TlIn2P3S12 in C2 was studied in r2SCAN+rVV10, where its total magnetic moment per atom equals 0.00 μB per atom.
Within r2SCAN meta-GGA, the cubic Ta<sub>3</sub>Sb (111) surface in Pm-3n, no. 223 is found to have a vacuum work function of 3.91 eV.
Within r2SCAN meta-GGA, rhombohedral CaCdO<sub>2</sub> in R-3m, no. 166 is found to have a total magnetic moment per atom of 0.00 μB per atom.
MnAl2GeO6 in R3 was studied in r2SCAN+U, where its cell volume per atom equals 9.4 Å3/atom.
Within r2SCAN meta-GGA, the (01-18) surface of Mg2AlB4O in R-3m is found to have a vacuum work function of 3.80 eV.
Within r2SCAN meta-GGA, a (11-23) slab of rhombohedral nickel carbide (Ni<sub>3</sub>C) in R-3c, no. 167 (no spin) is found to have a vacuum work function of 5.09 eV.
tetragonal Zr<sub>2</sub>Nb<sub>3</sub>In in P4/mmm, no. 123 was studied in r2SCAN meta-GGA, where its cell volume per atom equals 20.3 Å3/atom.
Within PBEsol+U, monoclinic Cs<sub>2</sub>MnZrTa<sub>2</sub>O<sub>6</sub>F<sub>6</sub> in C2/m, no. 12 (remark: without LO-TO splitting) is found to have a highest phonon wavenumber at q = 0 (without LO–TO splitting) of 906 cm^-1.